Task: estimate the PW6B95-D3(BJ)//ωB97X-D3(BJ) result for the formation of Pt(SiCl3)Cl(CO)2 from PtCl2(CO)2 and SiCl2 via gas-phase insertion (remark: the same calculation in ωB97M-V missed its lab check on transition metals' reaction enthalpies).
Answer: reaction enthalpy at 298 K -259.7 kJ/mol